Ca4S3Se2Sn (#166) was studied in r²SCAN, where its high-frequency dielectric constant ε∞ (r2SCAN) equals 6.12.
MgPdSe2 (P42/mmc) was studied in r²SCAN, where its mass per unit volume equals 4.95 g/cm³, its decomposition energy (negative if stable) equals 155 meV/atom and its energy of cohesion equals 3.49 eV/atom.